With DFT (LDA), we obtain for perovskite SrHfO₃ with 1 Ga_Hf and 1 Nb_Hf substitutions in 8 formula units (lowest arrangement found, stress-free, space group P-1, pseudocubic axes a ≤ b ≤ c, single domain at 0 K and fixed strain) (remark: the same calculation in r2SCAN+rVV10 missed its lab check) a lowest principal static permittivity of 28.0, a middle principal static permittivity of 30.0 and a highest principal static permittivity of 39.6.

Calculations on rutile-type TiO₂ ((110) film at +0.5% biaxial strain, space group Imma, the ideal rutile cell's axes a ≤ b, single domain at 0 K and fixed strain) with DFT (LDA) (remark: the same calculation in r2SCAN+rVV10 missed its lab check; its symmetry isn't settled; undoped rutile TiO2 comes out much too soft) yield a lowest principal static permittivity of 171, a middle principal static permittivity of 317 and a highest principal static permittivity of 560.